DFT results

Task: estimate the ωB97M-V/SMD//B3LYP-D4 result for aqueous-phase scission of the germanium–silicon bond in Ge(GeH3)(SiH3)(OH)-SiH3 (a molecular model for SiGe) by the HF2⁻ ion (3 further explicit waters, etchant at 1 mol/L, direct path with no adduct) (remark: this method missed its lab check; no saddle was found, so a constrained structure stands in for it).
Answer: electronic energy of the first transition state relative to the separated reactants (Ge-F forms and Ge-Si breaks) 78.6 kJ/mol

Q: What does ωB97M-V/SMD//B3LYP-D4 give for aqueous-phase scission of the silicon–germanium bond in SiH(OH)2-GeH3 (a molecular model for SiGe) by the HF2⁻ ion (3 further explicit waters, etchant at 1 mol/L, associative path) (remark: this method missed its lab check)?
A: The Gibbs energy of the product complex relative to the separated reactants (25 °C) is -95.9 kJ/mol.

Task: estimate the rev-vdW-DF2//r²SCAN+rVV10 result for tricarbonyl(trimethylenemethane)ruthenium adsorbed on a full inhibitor layer of aniline (bound by aniline → C6H6N* + ½ H2; 1.9 per nm²), less one molecule per cell, on clean ruthenium (0001) surface (1.57 nm² cell) (remark: not checked against measurements).
Answer: molecular adsorption energy (negative if bound) -3.39 eV

Task: estimate the ωB97M-V//ωB97X-D3(BJ) result for the gas-phase dissociative ionization e⁻ + Fe(CO)3(SMe2) → Fe(CO)3⁺ + Me2S + 2 e⁻ (remark: not checked against measurements; far from the other functionals; a ground state's spin is unsure).
Answer: thermochemical threshold energy at 0 K 7.83 eV

Q: What does HSE06 on r²SCAN+rVV10 geometries give for a free-standing (001) film of 2 cation layers cut from polar orthorhombic (Pca21) Hf0.5Zr0.5O2 (polar axis c, Hf and Zr in alternate planes, in-plane lattice relaxed, with areas as cut, bare, faces named by its polarization as cut) (remark: not checked against measurements; the film left that phase as it relaxed, and what it became depends on the search; the k-mesh can miss a band edge)?
A: The ionisation energy (polarization's positive face) is 9.44 eV, the ionisation energy (polarization's negative face) is 9.44 eV, the electron affinity (polarization's positive face) is 2.97 eV, the electron affinity (polarization's negative face) is 2.97 eV and the calculated band gap (counting any surface states) is 6.5 eV.

Q: What does ωB97M-V in PySCF give for the gas-phase reaction CoCl2(tmeda) + H2 → CoHCl(tmeda) + HCl (tmeda: tetramethylethylenediamine) (remark: not checked against measurements; the saddle lies below the separated products; oxidative addition wasn't searched)?
A: The activation enthalpy at 298 K (one step, from separated reactants) is 124.6 kJ/mol.

Task: estimate the HSE06 (partly with r²SCAN force constants) + T-matrix and Boltzmann transport result for aluminum-site arsenic in AlN (charge +2, no free-carrier scattering, 1e20 defects/cm³) (remark: the same calculation in r2SCAN missed its lab check on dopants that give free carriers; the defect's scattering is probably a little low).
Answer: lattice thermal conductivity at 300 K (perpendicular to c) 183 W/(m K) and lattice thermal conductivity at 300 K (along c) 175 W/(m K)

Q: What does transition-state theory with Eckart tunneling on ωB97M-V//ωB97X-D3(BJ) give for the gas-phase formation of IrH(acac)I(CO)2 from Ir(acac)(CO)2 and HI via oxidative addition (acac: acetylacetonate) (remark: this method missed its lab check on rates; may be far slower at low pressure)?
A: The log10 of the reaction probability per collision (100 °C, high-pressure limit) is -8.5, the log10 of the reaction probability per collision (200 °C, high-pressure limit) is -7.6, the log10 of the reaction probability per collision (300 °C, high-pressure limit) is -7.0 and the log10 of the reaction probability per collision (400 °C, high-pressure limit) is -6.6.